Computed values

According to DFT (r2SCAN), MoN<sub>2</sub> (space group P-6m2) (600 K) has a cutoff frequency for 50% of the phonon heat transport of 157 cm⁻¹ and a cutoff frequency for 90% of the phonon heat transport of 277 cm⁻¹.

At the DFT (r2SCAN) level, LiScP2O7 (space group P21) (at 300 K) shows a cutoff frequency for 50% of the phonon heat transport of 57 cm⁻¹ and a cutoff frequency for 90% of the phonon heat transport of 171 cm⁻¹.

According to r²SCAN+rVV10, Ba<sub>2</sub>MgSb<sub>2</sub> (space group Ibam) (300 K) has a cutoff frequency for 50% of the phonon heat transport of 34 cm⁻¹ and a cutoff frequency for 90% of the phonon heat transport of 84 cm⁻¹.

According to r²SCAN+rVV10, LaCuSe<sub>2</sub> (space group P2<sub>1</sub>/c) (300 K) has a cutoff frequency for 50% of the phonon heat transport of 39 cm⁻¹ and a cutoff frequency for 90% of the phonon heat transport of 122 cm⁻¹.